First-principles data

Calculations on vacancy-mediated migration of niobium in IrAl intermetallic [Pm-3m, #221] (on the Ir sublattice, in a pair with one Ir vacancy) with PBEsol on r2SCAN geometries yield a local magnetic moment on Nb in the transition state of 0 μ_B.